{"formula": "Ga₂Mg₈Sn", "sg": "C2/m", "xc": "r²SCAN", "EFG tensor eigenvalue Vzz for Ga [×10²¹ V/m²]": 2.33, "η of the EFG at Ga": 0.96, "magnitude of CQ(Ga) [MHz]": 9.63, "max. NQR freq. (Ga) [MHz]": 5.50, "EFG tensor eigenvalue Vzz for Sn [×10²¹ V/m²]": 5.04, "η of the EFG at Sn": 0.33}
{"formula": "IrO₄PbTl", "sg": "Imma", "xc": "r²SCAN", "EFG tensor eigenvalue Vzz for Tl [×10²¹ V/m²]": -17.8, "η of the EFG at Tl": 0.94, "EFG tensor eigenvalue Vzz for Pb [×10²¹ V/m²]": -30.9, "η of the EFG at Pb": 0.27}
{"formula": "ordered spinel Ge₃Li₂NiO₈", "xc": "r2SCAN+U", "EFG tensor eigenvalue Vzz for Li [×10²¹ V/m²]": 0.046, "η of the EFG at Li": 0.00, "magnitude of CQ(Li) [MHz]": 0.045, "max. NQR freq. (Li) [MHz]": 0.022, "EFG tensor eigenvalue Vzz for Ni [×10²¹ V/m²]": -0.60, "η of the EFG at Ni": 0.00}
{"formula": "AgI₆NaSn₂", "sg": "R3", "xc": "r2SCAN+rVV10", "EFG tensor eigenvalue Vzz for Na [×10²¹ V/m²]": 0.021, "η of the EFG at Na": 0.00, "magnitude of CQ(Na) [MHz]": 0.052, "max. NQR freq. (Na) [MHz]": 0.026, "EFG tensor eigenvalue Vzz for Ag [×10²¹ V/m²]": -0.09, "η of the EFG at Ag": 0.00}
{"formula": "LiPbNpO5", "sg": "C2/c", "xc": "r²SCAN", "EFG tensor eigenvalue Vzz for Np [×10²¹ V/m²]": 61.7, "η of the EFG at Np": 0.98}
{"formula": "nickel fluosilicate (NiSiF₆)", "sg": "R-3", "xc": "r2SCAN+U", "EFG tensor eigenvalue Vzz for F [×10²¹ V/m²]": 15.0, "η of the EFG at F": 0.21}
{"formula": "B₂BaBe₂F₂MgO₆", "sg": "P-3c1", "xc": "r²SCAN", "EFG tensor eigenvalue Vzz for B [×10²¹ V/m²]": 2.71, "η of the EFG at B": 0.00, "magnitude of CQ(B) [MHz]": 2.66, "max. NQR freq. (B) [MHz]": 1.33, "EFG tensor eigenvalue Vzz for O [×10²¹ V/m²]": 6.16, "η of the EFG at O": 0.79}
{"formula": "InMg₂Ni₂", "sg": "C2/c", "xc": "r²SCAN", "EFG tensor eigenvalue Vzz for Mg [×10²¹ V/m²]": 1.09, "η of the EFG at Mg": 0.60, "magnitude of CQ(Mg) [MHz]": 5.23, "max. NQR freq. (Mg) [MHz]": 1.48, "EFG tensor eigenvalue Vzz for Ni [×10²¹ V/m²]": -1.26, "η of the EFG at Ni": 0.51}
{"formula": "Pd₂SnTi₂", "sg": "R-3m", "xc": "r²SCAN", "EFG tensor eigenvalue Vzz for Ti [×10²¹ V/m²]": 1.62, "η of the EFG at Ti": 0.00, "magnitude of CQ(Ti) [MHz]": 9.66, "max. NQR freq. (Ti) [MHz]": 2.07, "EFG tensor eigenvalue Vzz for Pd [×10²¹ V/m²]": -3.29, "η of the EFG at Pd": 0.00}
{"formula": "HoKS₄Si", "sg": "P2₁", "xc": "r²SCAN", "EFG tensor eigenvalue Vzz for K [×10²¹ V/m²]": 0.88, "η of the EFG at K": 0.45, "magnitude of CQ(K) [MHz]": 1.28, "max. NQR freq. (K) [MHz]": 0.659, "EFG tensor eigenvalue Vzz for Si [×10²¹ V/m²]": -1.08, "η of the EFG at Si": 0.64}
{"formula": "Ca₂K₃O₆Rh", "sg": "C2/m", "xc": "r²SCAN", "EFG tensor eigenvalue Vzz for Ca [×10²¹ V/m²]": 3.47, "η of the EFG at Ca": 0.12, "magnitude of CQ(Ca) [MHz]": 3.43, "max. NQR freq. (Ca) [MHz]": 0.733, "EFG tensor eigenvalue Vzz for Rh [×10²¹ V/m²]": 14.5, "η of the EFG at Rh": 0.07}
{"formula": "Al₃Ca₂Pd₄", "sg": "Cmce", "xc": "r²SCAN", "EFG tensor eigenvalue Vzz for Ca [×10²¹ V/m²]": 0.77, "η of the EFG at Ca": 0.53, "magnitude of CQ(Ca) [MHz]": 0.757, "max. NQR freq. (Ca) [MHz]": 0.157}